Formula  Symmetry  Case  Theory  Cell volume per atom [Å3/atom]
Ag₂Al₈RhTi  P422  -  r²SCAN  17
Ag₂GeS₄Sr  I222  -  r²SCAN  23
GeInLaZn₂  Imm2  -  GGA-PBEsol  21
Al5PSb4  I-4  -2.4% biaxial strain in the (001) plane  PET-OMAD-S (machine-learned potential)  26